When the (10-10) surface of MgLaAg2 (P63/mmc) (4.2 Å film) is calculated with r²SCAN, the density of electronic states g(E) within roughly 0.2 eV on either side of the Fermi level is 0.870 states/eV per atom.

We ran TM on the (1 1 0) surface of GeMoSi (P4/mmm, no. 123) (9.2 Å thin film) and found that its density of electronic states g(E) within roughly 0.2 eV on either side of the Fermi level is 0.514 states/eV per atom.

We ran PBEsol on the (10-10) surface of CGaTi2 MAX phase (5.3 Å thin film) and found that its density of electronic states g(E) within roughly 0.2 eV on either side of the Fermi level is 0.924 states/eV per atom.

When the (1 1 0) surface of Fe3RuTi4 (P4/mmm, no. 123) (10.4 Å thin film) is calculated with mBEEF, the density of electronic states g(E) within roughly 0.2 eV on either side of the Fermi level is 0.669 states/eV per atom.

When the (0 1 0) surface of N2NbY (Pnma, no. 62) (6.5 Å thin film) is calculated with vdW-DF3-opt1, the density of electronic states g(E) within roughly 0.2 eV on either side of the Fermi level is 0.507 states/eV per atom.

When the (1 1 0) surface of Ag4Sn (I4/m, no. 87) (4.6 Å thin film) is calculated with HISS (remark: doubtful), the density of electronic states g(E) within roughly 0.2 eV on either side of the Fermi level is 0.336 states/eV per atom.

We ran r²SCAN on the (110) surface of CoPtZn2 (Fm-3m) (8.3 Å film) and found that its density of electronic states g(E) within roughly 0.2 eV on either side of the Fermi level is 0.382 states/eV per atom and its max. atomic spin moment ms is 1.849 μ_B.

When the (1 0 1) surface of MgSc4Zr (P4/mmm, no. 123) (12.4 Å thin film) is calculated with rVV10, the density of electronic states g(E) within roughly 0.2 eV on either side of the Fermi level is 1.639 states/eV per atom.

When a (001)-oriented film of AuO3Ra2 (thickness ≈ 13 Å, indices referred to the ordered cell, Sr substituted for the outermost Ra) is calculated with PBEsol, the density of electronic states g(E) within roughly 0.2 eV on either side of the Fermi level is 0.069 states/eV per atom.

We ran PBEsol on H6K2NiPd (P-3m1, no. 164) and found that its density of electronic states g(E) within roughly 0.2 eV on either side of the Fermi level is 0.124 states/eV per atom, its shear modulus (VRH average) is 15.15 GPa, its Young's modulus E in the Hill approximation is 38.90 GPa, its elastic stiffness coefficient c11 is 39.00 GPa, its elastic stiffness coefficient c12 is 15.85 GPa and its elastic stiffness coefficient c13 is 5.30 GPa.

We ran HSE06 on the (110) surface of V3W5 (P4/mmm) (10.9 Å film) and found that its density of electronic states g(E) within roughly 0.2 eV on either side of the Fermi level is 0.543 states/eV per atom.

When a (001)-oriented film of Ir6Mg5Ti (thickness ≈ 13 Å, indexed as {110} in the underlying cubic cell, Cd substituted for the outermost Mg) is calculated with PBEsol, the density of electronic states g(E) within roughly 0.2 eV on either side of the Fermi level is 0.517 states/eV per atom.

We ran PBEsol on a (100)-oriented film of Ca2CuFeO3S (thickness: approx. 8 Å) and found that its density of electronic states g(E) within roughly 0.2 eV on either side of the Fermi level is 0.275 states/eV per atom, its spin polarization ratio near the Fermi energy is -49.90 % and its max. atomic spin moment ms is 3.493 μ_B.

We ran PBEsol on a (010)-oriented film of Au4PdSc (thickness ≈ 9 Å, indices referred to the ordered cell, Cu substituted for the outermost Au) and found that its density of electronic states g(E) within roughly 0.2 eV on either side of the Fermi level is 0.524 states/eV per atom.

We ran PBEsol on the (1 1 0) surface of GeInLa2 (Amm2, no. 38) (9.4 Å thin film) and found that its density of electronic states g(E) within roughly 0.2 eV on either side of the Fermi level is 0.945 states/eV per atom.

We ran rVV10 on a two-dimensional structure of S2SnTe2W (Cm, no. 8) (2-layer) and found that its density of electronic states g(E) within roughly 0.2 eV on either side of the Fermi level is 0.459 states/eV per atom.

We ran v2-sregTM on a (100)-oriented film of NbZr2 (thickness: approx. 8 Å) and found that its density of electronic states g(E) within roughly 0.2 eV on either side of the Fermi level is 1.385 states/eV per atom.

When the (0 0 1) surface of Au8Ga2Sc (C2/m, no. 12) (13.0 Å thin film) is calculated with r²SCAN, the density of electronic states g(E) within roughly 0.2 eV on either side of the Fermi level is 0.326 states/eV per atom.

When AuZr3 (P4/mmm, no. 123) is calculated with r²SCAN+SOC, the density of electronic states g(E) within roughly 0.2 eV on either side of the Fermi level is 0.740 states/eV per atom.

We ran HSE06 on the (10-10) surface of Mg3Y3Pd2Au (P-62m) (6.4 Å film) and found that its density of electronic states g(E) within roughly 0.2 eV on either side of the Fermi level is 0.671 states/eV per atom.

We ran N12 on the (11-20) surface of C4VWZr2 (R3m, no. 160) (4.7 Å thin film) and found that its density of electronic states g(E) within roughly 0.2 eV on either side of the Fermi level is 0.477 states/eV per atom.

We ran HSE06 on the (001) surface of TaRh (P4/nmm) (11.9 Å film) and found that its density of electronic states g(E) within roughly 0.2 eV on either side of the Fermi level is 0.706 states/eV per atom.

When the (110) surface of LaNb2O6 (C2/m) (3.7 Å film) is calculated with HSE06, the density of electronic states g(E) within roughly 0.2 eV on either side of the Fermi level is 0.318 states/eV per atom.

When Hf5In2 (C2/m, no. 12) is calculated with HSE06, the density of electronic states g(E) within roughly 0.2 eV on either side of the Fermi level is 0.671 states/eV per atom.